According to r2SCAN, Ba2CuF2O2 (space group I4/mmm) has a F_vib(50 K) of 39 meV per atom, a F_vib(100 K) of 36 meV per atom, a F_vib(200 K) of 20 meV per atom, a F_vib(298 K) of -5 meV per atom, a F_vib(600 K) of -126 meV per atom and a F_vib(1000 K) of -345 meV per atom.
According to r2SCAN+rVV10, strontium calcium arsenide (Sr2Ca3As4) (space group P2_1/c) has a F_vib(50 K) of 25 meV per atom, a F_vib(100 K) of 21 meV per atom, a F_vib(200 K) of -1 meV per atom, a F_vib(298 K) of -35 meV per atom, a F_vib(600 K) of -181 meV per atom and a F_vib(1000 K) of -434 meV per atom.
At the r2SCAN level, copper ruthenium fluoride (CuRuF6) (space group P-1) shows a F_vib(50 K) of 55 meV per atom, a F_vib(100 K) of 53 meV per atom, a F_vib(200 K) of 41 meV per atom, a F_vib(298 K) of 21 meV per atom, a F_vib(600 K) of -79 meV per atom and a F_vib(1000 K) of -268 meV per atom.
According to r2SCAN, scandium nickel silicide (Sc3NiSi3) (space group C2/m) has a F_vib(50 K) of 45 meV per atom, a F_vib(100 K) of 44 meV per atom, a F_vib(200 K) of 33 meV per atom, a F_vib(298 K) of 12 meV per atom, a F_vib(600 K) of -92 meV per atom and a F_vib(1000 K) of -288 meV per atom.
At the r2SCAN+U level, yttrium iron ruthenium oxide (Y2FeRuO7) (space group Imma) shows a F_vib(50 K) of 64 meV per atom, a F_vib(100 K) of 63 meV per atom, a F_vib(200 K) of 54 meV per atom, a F_vib(298 K) of 38 meV per atom, a F_vib(600 K) of -49 meV per atom and a F_vib(1000 K) of -219 meV per atom.
At the r2SCAN level, CuGeO3 (space group R-3) shows a F_vib(50 K) of 73 meV per atom, a F_vib(100 K) of 71 meV per atom, a F_vib(200 K) of 61 meV per atom, a F_vib(298 K) of 44 meV per atom, a F_vib(600 K) of -42 meV per atom and a F_vib(1000 K) of -210 meV per atom.
At the r2SCAN level, calcium bismuth vanadium oxide (Ca2BiVO6) (space group Cmc2_1) shows a F_vib(50 K) of 63 meV per atom, a F_vib(100 K) of 61 meV per atom, a F_vib(200 K) of 49 meV per atom, a F_vib(298 K) of 30 meV per atom, a F_vib(600 K) of -65 meV per atom and a F_vib(1000 K) of -246 meV per atom.
At the r2SCAN level, barium zinc silicide (BaZnSi) (space group P6_3/mmc) shows a F_vib(50 K) of 26 meV per atom, a F_vib(100 K) of 21 meV per atom, a F_vib(200 K) of -2 meV per atom, a F_vib(298 K) of -37 meV per atom, a F_vib(600 K) of -185 meV per atom and a F_vib(1000 K) of -442 meV per atom.
At the r2SCAN level, Ba2CdB6O12 (space group R-3) shows a F_vib(50 K) of 106 meV per atom, a F_vib(100 K) of 104 meV per atom, a F_vib(200 K) of 94 meV per atom, a F_vib(298 K) of 79 meV per atom, a F_vib(600 K) of 3 meV per atom and a F_vib(1000 K) of -146 meV per atom.
According to r2SCAN+rVV10, Cl4Cs2O2U (space group C2/m) has a F_vib(50 K) of 32 meV per atom, a F_vib(100 K) of 25 meV per atom, a F_vib(200 K) of -1 meV per atom, a F_vib(298 K) of -38 meV per atom, a F_vib(600 K) of -192 meV per atom and a F_vib(1000 K) of -455 meV per atom.
According to r2SCAN, ordered Sc0.25Ga0.75N (space group Cm) has a F_vib(50 K) of 75 meV per atom, a F_vib(100 K) of 74 meV per atom, a F_vib(200 K) of 67 meV per atom, a F_vib(298 K) of 53 meV per atom, a F_vib(600 K) of -23 meV per atom and a F_vib(1000 K) of -179 meV per atom.
At the r2SCAN level, manganese iron germanide (Mn2FeGe5) (space group P-4n2) shows a F_vib(50 K) of 33 meV per atom, a F_vib(100 K) of 30 meV per atom, a F_vib(200 K) of 13 meV per atom, a F_vib(298 K) of -15 meV per atom, a F_vib(600 K) of -142 meV per atom and a F_vib(1000 K) of -371 meV per atom.
At the r2SCAN+U level, MnO13Te6 (space group R-3) shows a F_vib(50 K) of 59 meV per atom, a F_vib(100 K) of 57 meV per atom, a F_vib(200 K) of 45 meV per atom, a F_vib(298 K) of 24 meV per atom, a F_vib(600 K) of -76 meV per atom and a F_vib(1000 K) of -264 meV per atom.
At the r2SCAN level, Zr2FePdBi2 intermetallic (space group I-42d) shows a F_vib(50 K) of 27 meV per atom, a F_vib(100 K) of 23 meV per atom, a F_vib(200 K) of 2 meV per atom, a F_vib(298 K) of -30 meV per atom, a F_vib(600 K) of -171 meV per atom and a F_vib(1000 K) of -418 meV per atom.
At the r2SCAN level, B9MgN (space group R-3m) shows a F_vib(50 K) of 129 meV per atom, a F_vib(100 K) of 128 meV per atom, a F_vib(200 K) of 126 meV per atom, a F_vib(298 K) of 120 meV per atom, a F_vib(600 K) of 80 meV per atom and a F_vib(1000 K) of -20 meV per atom.
At the r2SCAN level, CaIn2 intermetallic (space group P6_3/mmc) shows a F_vib(50 K) of 21 meV per atom, a F_vib(100 K) of 16 meV per atom, a F_vib(200 K) of -10 meV per atom, a F_vib(298 K) of -47 meV per atom, a F_vib(600 K) of -205 meV per atom and a F_vib(1000 K) of -475 meV per atom.
At the r2SCAN level, calcium gadolinium oxide (CaGd2O4) (space group Fd-3m) shows a F_vib(50 K) of 52 meV per atom, a F_vib(100 K) of 50 meV per atom, a F_vib(200 K) of 39 meV per atom, a F_vib(298 K) of 19 meV per atom, a F_vib(600 K) of -82 meV per atom and a F_vib(1000 K) of -272 meV per atom.
According to r2SCAN+rVV10, Ga2MgSe3Te (space group P1) has a F_vib(50 K) of 29 meV per atom, a F_vib(100 K) of 24 meV per atom, a F_vib(200 K) of 3 meV per atom, a F_vib(298 K) of -30 meV per atom, a F_vib(600 K) of -172 meV per atom and a F_vib(1000 K) of -421 meV per atom.
According to r2SCAN, O5S2Tb2Ti2 (space group I4/mmm) has a F_vib(50 K) of 58 meV per atom, a F_vib(100 K) of 56 meV per atom, a F_vib(200 K) of 46 meV per atom, a F_vib(298 K) of 27 meV per atom, a F_vib(600 K) of -68 meV per atom and a F_vib(1000 K) of -251 meV per atom.
At the r2SCAN level, orthorhombic Bi2CaO9Ta2 shows a F_vib(50 K) of 60 meV per atom, a F_vib(100 K) of 57 meV per atom, a F_vib(200 K) of 46 meV per atom, a F_vib(298 K) of 26 meV per atom, a F_vib(600 K) of -72 meV per atom and a F_vib(1000 K) of -257 meV per atom.
At the r2SCAN+U level, K2Mn2O15Si4Zn4 (space group Imm2) shows a F_vib(50 K) of 75 meV per atom, a F_vib(100 K) of 73 meV per atom, a F_vib(200 K) of 63 meV per atom, a F_vib(298 K) of 46 meV per atom, a F_vib(600 K) of -41 meV per atom and a F_vib(1000 K) of -210 meV per atom.
According to r2SCAN, Sr2PdHfO6 (space group P21/c) has a F_vib(50 K) of 59 meV per atom, a F_vib(100 K) of 57 meV per atom, a F_vib(200 K) of 46 meV per atom, a F_vib(298 K) of 26 meV per atom, a F_vib(600 K) of -70 meV per atom and a F_vib(1000 K) of -255 meV per atom.
At the r2SCAN level, lanthanum yttrium scandium oxide (LaY3Sc4O12) (space group Pm) shows a F_vib(50 K) of 62 meV per atom, a F_vib(100 K) of 60 meV per atom, a F_vib(200 K) of 51 meV per atom, a F_vib(298 K) of 35 meV per atom, a F_vib(600 K) of -53 meV per atom and a F_vib(1000 K) of -226 meV per atom.
According to r2SCAN, Ca2NiN2 (space group I4/mmm) has a F_vib(50 K) of 57 meV per atom, a F_vib(100 K) of 55 meV per atom, a F_vib(200 K) of 45 meV per atom, a F_vib(298 K) of 26 meV per atom, a F_vib(600 K) of -69 meV per atom and a F_vib(1000 K) of -252 meV per atom.
According to r2SCAN, magnesite (CMgO3) has a F_vib(50 K) of 112 meV per atom, a F_vib(100 K) of 111 meV per atom, a F_vib(200 K) of 106 meV per atom, a F_vib(298 K) of 96 meV per atom, a F_vib(600 K) of 35 meV per atom and a F_vib(1000 K) of -94 meV per atom.
At the r2SCAN+U level, nickel iron oxide (NiFeO3) (space group R3) shows a F_vib(50 K) of 68 meV per atom, a F_vib(100 K) of 67 meV per atom, a F_vib(200 K) of 61 meV per atom, a F_vib(298 K) of 47 meV per atom, a F_vib(600 K) of -31 meV per atom and a F_vib(1000 K) of -189 meV per atom.
At the r2SCAN+rVV10 level, chalcopyrite As2CdGe shows a F_vib(50 K) of 29 meV per atom, a F_vib(100 K) of 23 meV per atom, a F_vib(200 K) of 1 meV per atom, a F_vib(298 K) of -32 meV per atom, a F_vib(600 K) of -176 meV per atom and a F_vib(1000 K) of -426 meV per atom.
At the r2SCAN level, lanthanum magnesium zinc phosphide (LaMg2ZnP3) (space group P6_3/mmc) shows a F_vib(50 K) of 39 meV per atom, a F_vib(100 K) of 36 meV per atom, a F_vib(200 K) of 20 meV per atom, a F_vib(298 K) of -5 meV per atom, a F_vib(600 K) of -125 meV per atom and a F_vib(1000 K) of -342 meV per atom.
According to r2SCAN+U, tetragonal perovskite F3KMn (space group I4/mcm) has a F_vib(50 K) of 37 meV per atom, a F_vib(100 K) of 34 meV per atom, a F_vib(200 K) of 16 meV per atom, a F_vib(298 K) of -11 meV per atom, a F_vib(600 K) of -137 meV per atom and a F_vib(1000 K) of -362 meV per atom.
At the r2SCAN level, rock-salt InN (space group Fm-3m) shows a F_vib(50 K) of 52 meV per atom, a F_vib(100 K) of 50 meV per atom, a F_vib(200 K) of 39 meV per atom, a F_vib(298 K) of 19 meV per atom, a F_vib(600 K) of -82 meV per atom and a F_vib(1000 K) of -272 meV per atom.
According to r2SCAN, thiospinel Co2FeS4 has a F_vib(50 K) of 49 meV per atom, a F_vib(100 K) of 48 meV per atom, a F_vib(200 K) of 38 meV per atom, a F_vib(298 K) of 19 meV per atom, a F_vib(600 K) of -80 meV per atom and a F_vib(1000 K) of -268 meV per atom.
According to r2SCAN, YAgHfS4 (space group Imma) has a F_vib(50 K) of 34 meV per atom, a F_vib(100 K) of 30 meV per atom, a F_vib(200 K) of 11 meV per atom, a F_vib(298 K) of -18 meV per atom, a F_vib(600 K) of -150 meV per atom and a F_vib(1000 K) of -384 meV per atom.